Calculated properties

According to rVV10, TaSn3S4Se4 (space group P2/m) has a density of states within about 0.4 eV of the Fermi level of 0.213 states/eV per atom.